{"compound": "La2LuAlO6", "space_group": "C2/m", "system": "+0.8% uniaxial strain along [001]", "method": "TPSS", "electron band mass [m_e]": 1.02}
{"compound": "BaSrHf2O6", "space_group": "P4/mmm", "system": "-0.8% biaxial strain parallel to (110)", "method": "GGA-PBEsol", "electron band mass [m_e]": 0.46}
{"compound": "ZrSn2GeSi2N8", "space_group": "Pm", "system": "-3% uniaxial strain parallel to [001]", "method": "GGA-PBE", "electron band mass [m_e]": 0.30}
{"compound": "Ba3Si6N2O12", "space_group": "P-3", "system": "-2% uniaxial strain parallel to [1-100]", "method": "GGA-PBEsol", "electron band mass [m_e]": 0.47}
{"compound": "InGaS2", "system": "freestanding sheet", "method": "GGA-PBEsol", "electron band mass [m_e]": 0.21}
{"compound": "K3NaW2O6", "space_group": "P-3", "method": "optB88-vdW", "remark": "doubtful", "electron band mass [m_e]": 4.89}
{"compound": "In2Si2O7", "space_group": "C2/m", "system": "-1.2% uniaxial strain along [100]", "method": "GGA-PBEsol", "electron band mass [m_e]": 0.35}
{"compound": "ZnPbCl6", "space_group": "R-3", "method": "PBEsol+D3", "electron band mass [m_e]": 0.49}